First-principles data

Calculations on the decomposition of chemisorbed or physisorbed CH2NH to surface-bound CH2N and H on Si/Ti-terminated Ti5Si3(0001) with harmonic transition-state theory on RPBE//rev-vdW-DF2 (remark: the program warned about an electronic state) yield a log10 of the forward rate constant in s⁻¹ (200 °C) of 9.5, a log10 of the forward rate constant in s⁻¹ (300 °C) of 10.3, a log10 of the forward rate constant in s⁻¹ (400 °C) of 10.8, a log10 of the backward rate constant in s⁻¹ (300 °C, per site at unit coverages) of -4.7 and a log10 of the reaction probability per collision from the gas (300 °C) of 0.0.
With RPBE//r2SCAN+rVV10, we obtain for the removal of one surface atom as H2O(g) on restructured bare (001) surface of monoclinic HfO2 following uptake of 8.5 HBr per nm² (1.05 nm² cell) (remark: not checked against measurements; a rebuilt layer, which a real surface needn't reach; an upper bound) a removal energy (at the easiest site found, with any ligands taken from the surface) of 0.18 eV.
With LAK on r2SCAN geometries, we obtain for a Ga atom (bonded to 4 O at 1.84 to 1.89 Å) in amorphous 1:3:6 indium-gallium-zinc oxide (defect-free, quenched sample 5) (remark: such values missed their lab check; a learned potential made the glass) a quadrupole coupling C_Q of ⁷¹Ga of 20.9 MHz.
Calculations on an O atom (bonded to 2 In and 1 Ga; 3.77 Å from the defect) at interstitial H (charge -1; as H on metal; nearest metals In at 1.8 Å, Ga at 2.5 Å, Ga at 2.8 Å, Ga at 2.9 Å and Ga at 3.0 Å) in amorphous In-Ga-O with In:Ga = 2:1 with HSE06 on r2SCAN geometries (remark: such values missed their lab check; a learned potential made the glass; usually not the lowest form at this charge; includes a lasting rearrangement of the glass) yield a quadrupole coupling C_Q of ¹⁷O of 4.20 MHz.
Calculations on the first transition state for Mo–O bond cleavage in MoO2(OH)-OMoO2OH (MoO3 cluster model) by H3PO4 in water (2 further explicit waters, etchant at 1 mol/L, a path on which the metal first binds the new group; at this point: Mo-O forms and H transfer) with B3LYP-D4/C-PCM yield a Mo-O distance (bond to the leaving group) of 1.954 Å, a magnitude of the imaginary frequency of 646 cm-1, a Mo-O distance (forming bond) of 2.523 Å and an angle between the forming bond and the bond to the leaving group of 77 degrees.
Calculations on an O atom (bonded to 2 In and 2 Zn; to 3 In and 1 Zn without the defect; 3.22 Å from the defect) at interstitial H (charge -1; as a hydroxyl; nearest metals Zn at 2.5 Å, In at 2.6 Å, In at 2.6 Å, Zn at 2.7 Å and In at 2.9 Å) in amorphous In-Zn-O with In:Zn = 2:1 with r²SCAN (remark: such values missed their lab check; a learned potential made the glass; it may ionize in a larger cell; metals trap two of the electrons, and in HSE06 such forms are almost never as stable as charge +1; includes a lasting rearrangement of the glass) yield a quadrupole coupling C_Q of ¹⁷O of 2.52 MHz and a field-gradient asymmetry η of 0.87.
Calculations on a perfect crystal of fcc Cu (pulled normal to (11-1) at 0 K with the lateral lattice held and no shear, in its smallest cell, which allows no slip, tension positive) with r²SCAN yield a normal stress (at 30% strain) of 22.5 GPa.
Calculations on Si–Si bond breaking in SiH3–SiH3 by the F⁻ ion in aqueous medium, a molecular cluster model of silicon (6 further explicit waters, etchant at 1 mol/L, associative path) with r2SCAN-D4/SMD//B3LYP-D4 (remark: this method missed its lab check; in ωB97M-V/SMD it lies below a neighboring minimum, so is no barrier from that side) yield a Gibbs energy of the fourth transition state relative to the separated reactants (H transfer, 25 °C) of 77.0 kJ/mol.